formula; symmetry; system; method; remark; distance from the K atom to its nearest neighbour, As (charge -1) [Å]
cubic ordered In₀.₂₅Al₀.₇₅As; P4̄3m, #215; interstitial K, an ordered alloy; DD-RSH-CAM; this charge state isn't settled; 2.80